{"compound": "Lu2BiO2", "system": "(101) film, about 7 Å thick (on the ordered crystal's own axes)", "method": "HSE12+SOC", "remark": "doubtful", "work function [eV]": 2.7}
{"compound": "indium aluminum antimonide In5AlSb6", "space_group": "P3m1", "system": "Te-for-Sb substitution (site 4 of 6), 1-in-18 replacement", "method": "LDA", "calculated gap between filled and empty levels [eV]": 0.000}
{"compound": "Hf8CN4", "space_group": "R-3m", "system": "W substituting for Hf (3-fold site), 1 in 32", "method": "BEEF-vdW", "remark": "doubtful: it includes the strain energy of another functional's geometry", "substitution energy [eV]": 2.0}
{"compound": "MgSc2Au4In", "system": "(11-20) film, about 12 Å thick ({110} on the underlying cubic axes), with Ga for the outermost In", "method": "HSEsol", "work function [eV]": 4.0}